Computed values

| Formula | Space group | Theory | Shortest V–X distance (X any atom) [Å] |
|---|---|---|---|
| TiVO4 | C2/c | DFT-PBE | 1.810 |
| VOF3 | P21/c | PBE+D3(BJ) | 1.572 |